Simulation summary

Sn at the Hf position neighboring F at the O position (Sn_Hf–F_O) in m-hafnium(IV) oxide (charge +1, on the O site with 3 Hf at 2.04 to 2.14 Å, atom: Hf with 6 O at 2.03 to 2.23 Å and 1 F at 2.16 Å, 2.2 Å from the defect) was studied in r2SCAN, where its Bader charge of Hf (ground state) equals 2.67 e and its change in the Bader charge of Hf (from the perfect crystal) equals 0.02 e.